First-principles data

compound & symmetry & system & functional & frequency ω at which the normalized cumulative κ$_L$ reaches 50% [cm-1] & frequency ω at which the normalized cumulative κ$_L$ reaches 90% [cm-1] \\
\hline
BaCa$_2$SbP & P4mm, #99 & at 300 K & r2SCAN+rVV10 & 39 & 210 \\
Sr$_4$GeN$_4$ & P2$_1$/c, #14 & at 600 K & r²SCAN & 40 & 148 \\
Sr2Zn2As3 & C2/m & at 300 K & r²SCAN & 41 & 109 \\
Ba$_3$Te$_2$O$_9$ & P6$_3$/mmc, #194 & at 300 K & r²SCAN & 52 & 318 \\
La6MoO12 & R-3 & at 300 K & r²SCAN & 46 & 131 \\
ordered Hf$_{0.5}$Zr$_{0.5}$O$_2$ & P2$_1$, #4 & at 600 K & r²SCAN & 73 & 359 \\
K$_2$Hf$_3$OF$_{12}$ & R-3m, #166 & at 600 K & r²SCAN & 54 & 152 \\
ilmenite cadmium titanate & R-3, #148 & at 300 K & r²SCAN & 56 & 201 \\